Calculated properties

GaN, Fe_i, charge state +1, 3 unpaired electrons by DFT-r2SCAN → radial distance R of the 3 nearest N atoms from Fe 2.10 angstrom, Fe–N stretching force constant for the 3 nearest N neighbors 6.3 eV/Å², radial distance R of the 3 nearest Ga atoms from Fe 2.30 angstrom, Fe–Ga stretching force constant for the 3 nearest Ga neighbors 9.1 eV/Å², interatomic distance r between Fe and its 4th–6th closest N atoms 2.52 angstrom, Fe–N stretching force constant for the 4th to 6th nearest N atoms 1.2 eV/Å²